Simulation summary

Formula, Case, Theory, Remark, s-electron gain inside the atomic sphere vs. the same atom with no defect
amorphous In-Ga-Zn-O (In:Ga:Zn = 2:1:3), "Zn atom (with a share of the trapped electrons; neighbours O at 2.00, 2.02 and 2.03 Å; nearest metal In at 2.58 Å; 2.36 Å from the defect) at interstitial H (charge -1; as a hydroxyl; nearest metals Zn at 2.4 Å, Ga at 2.4 Å, Zn at 2.4 Å, Zn at 2.7 Å and Ga at 3.1 Å)", DFT-r2SCAN, "a learned potential made the glass; it may ionize in a larger cell; metals trap two of the electrons, and in HSE06 such forms are almost never as stable as charge +1", 0.10